First-principles data

## tetragonal Ba3O9Ti2Zr (P4/mmm, tetragonal), under biaxial strain of -1.2% in the (001) plane
PET-OMAD-S (machine-learned potential) results
strain energy: 4.201 meV atom⁻¹
direction-averaged in-plane stress σ_ip (positive for tension): -4.324 GPa

## monoclinic ordered NbAs0.25P0.75 (C2, monoclinic), under biaxial strain of +1.5% in the (010) plane
PBEsol results
strain energy: 8.059 meV atom⁻¹
direction-averaged in-plane stress σ_ip (positive for tension): 5.513 GPa

## orthorhombic AgAu2HfZr5 (Fmm2, orthorhombic), under biaxial strain of +4.5% in the (001) plane
MACE-MPA-0 (machine-learned potential) results
strain energy: 13.78 meV atom⁻¹
direction-averaged in-plane stress σ_ip (positive for tension): 2.090 GPa

## monoclinic ordered AlTa0.5Nb0.5O4 (Cm, monoclinic), under biaxial strain of +1.2% in the (001) plane
PET-MAD-S 1.6 (machine-learned potential) results
strain energy: 3.963 meV atom⁻¹
direction-averaged in-plane stress σ_ip (positive for tension): 4.454 GPa

## rhombohedral LaO6ScY2 (R3, rhombohedral), +2% strain along the [11-20] axis, no transverse cell relaxation
MACE-MPA-0 (machine-learned potential) results
strain energy: 4.373 meV atom⁻¹
stress along the uniaxial loading direction (positive for tension): 4.727 GPa

## rhombohedral ordered Sc0.5In0.5N (R-3m, rhombohedral), under biaxial strain of +2.4% in the (0001) plane
PET-OMAD-S (machine-learned potential) results
strain energy: 16.94 meV atom⁻¹
direction-averaged in-plane stress σ_ip (positive for tension): 9.397 GPa

## orthorhombic ordered W0.25Mo0.75S2 (Imm2, orthorhombic), -1.5% biaxial strain in (010), no Poisson relaxation
optB88-vdW results
strain energy: 7.181 meV atom⁻¹
direction-averaged in-plane stress σ_ip (positive for tension): -4.252 GPa

## monoclinic HMoTi (Cm, monoclinic), under biaxial strain of -2.4% in the (100) plane
MACE-MPA-0 (machine-learned potential) results
strain energy: 13.13 meV atom⁻¹
direction-averaged in-plane stress σ_ip (positive for tension): -7.449 GPa

## cubic perovskite CdCl3Cs, under biaxial strain of +1% in the (001) plane
PBE+D3 results
strain energy: 1.273 meV atom⁻¹
direction-averaged in-plane stress σ_ip (positive for tension): 0.652 GPa

## trigonal GaIn5N6 (P3m1, trigonal), uniaxial strain ε = -2.4% along [0001]
PBEsol results
strain energy: 5.290 meV atom⁻¹
stress along the uniaxial loading direction (positive for tension): -4.518 GPa

## wurtzite CdO (P63mc, hexagonal), under biaxial strain of +3% in the (11-20) plane
PBEsol results
strain energy: 7.519 meV atom⁻¹
direction-averaged in-plane stress σ_ip (positive for tension): 2.740 GPa

## monoclinic ordered HgS0.5Se0.5 (Cm, monoclinic), under biaxial strain of +1.6% in the (010) plane
Stillinger-Weber (force field) results
strain energy: 3.766 meV atom⁻¹
direction-averaged in-plane stress σ_ip (positive for tension): 1.411 GPa

## rhombohedral ordered In0.2Ga0.4Al0.4N (R3m, rhombohedral), under biaxial strain of -2.4% in the (11-20) plane
PET-OMat-S (machine-learned potential) results
strain energy: 16.48 meV atom⁻¹
direction-averaged in-plane stress σ_ip (positive for tension): -9.154 GPa

## tetragonal LaO4V (I41/amd, tetragonal), under biaxial strain of +1% in the (100) plane
PBE results
strain energy: 2.284 meV atom⁻¹
direction-averaged in-plane stress σ_ip (positive for tension): 2.460 GPa

## TiNbGe2 (Amm2), +1.5% biaxial strain in the (100) plane, other dimensions held
LDA results
remark: doubtful: it includes the strain energy of another functional's geometry
strain energy: 16.10 meV atom⁻¹

## monoclinic AlLaS8Ta2 (Cm, monoclinic), -3% biaxial strain in (001), no Poisson relaxation
r2SCAN results
remark: doubtful: it includes the strain energy of another functional's geometry
strain energy: 13.24 meV atom⁻¹

## In7GaTe4Se4 (Pm), +2% uniaxial strain along [100]
r2SCAN+D3(BJ) results
strain energy: 2.069 meV atom⁻¹
stress along the uniaxial loading direction (positive for tension): 1.051 GPa

## κ-carbide AlCFe3, -2.25% biaxial strain in (110), no Poisson relaxation
SevenNet-l3i5 (machine-learned potential) results
strain energy: 15.35 meV atom⁻¹
direction-averaged in-plane stress σ_ip (positive for tension): -11.38 GPa

## tetragonal Al2NbNi9 (P4/mmm, tetragonal), uniaxial strain ε = +0.75% along [100]
PBEsol results
strain energy: 0.319 meV atom⁻¹
stress along the uniaxial loading direction (positive for tension): 1.373 GPa

## monoclinic ordered In0.5Ga1.5O3 (Cm, monoclinic), under biaxial strain of +1.5% in the (001) plane
SevenNet-0 (machine-learned potential) results
strain energy: 4.327 meV atom⁻¹
direction-averaged in-plane stress σ_ip (positive for tension): 3.840 GPa

## trigonal CaI6Pb2 (P3m1, trigonal), under biaxial strain of +1.5% in the (0001) plane
PET-OMat-S+D3(BJ) (machine-learned potential) results
strain energy: 1.565 meV atom⁻¹
direction-averaged in-plane stress σ_ip (positive for tension): 0.401 GPa

## tetragonal ordered Ge0.5Si2.5N4 (I-4, tetragonal), under biaxial strain of -1% in the (110) plane
PBEsol results
strain energy: 3.451 meV atom⁻¹
direction-averaged in-plane stress σ_ip (positive for tension): -5.479 GPa

## monoclinic GeN8Si4Zr (Pm, monoclinic), uniaxial strain ε = +3% along [001]
PBE results
strain energy: 6.159 meV atom⁻¹
stress along the uniaxial loading direction (positive for tension): 5.683 GPa

## alpha-quartz O2Si, under biaxial strain of -1.5% in the (0001) plane
PET-OMat-S (machine-learned potential) results
strain energy: 1.823 meV atom⁻¹
direction-averaged in-plane stress σ_ip (positive for tension): -1.490 GPa